According to LDA (VWN), 2H-TaS2 (space group P63/mmc) (-1.5% uniaxial strain along [11-20]) has a near-Fermi-level density of states (DOS, window half-width ≈ 0.2 eV) of 0.778 states/eV per atom.